1. Ni3AgIn6 (P3m1, #156): DFT-PBEsol volume per atom 18.3 Å3/atom
2. BaAl4 (I4/mmm, #139): DFT-r2SCAN volume per atom 23.6 Å3/atom